DFT results

- Pb2Se3 [C2/c]: PBEsol ρ_calc 8.010 g/cm3, average distance from each atom to its closest neighbor 2.759 Å, cell length a 9.925 Å, lattice parameter b 6.457 Å, unit-cell edge length c 8.984 Å, interaxial angle β in the conventional cell 110.3 degrees
- FrCsNaSb [P-3m1]: r2SCAN cell volume per atom 47.5 A^3/atom
- VAg5 [P2/m], at 6 GPa: PBEsol net magnetic moment μ 0.00 μB/atom
- IrO2 [P42/mnm]: r2SCAN+SOC mean density of states in a window of roughly ±0.2 eV centred on E_F 0.455 states/eV per atom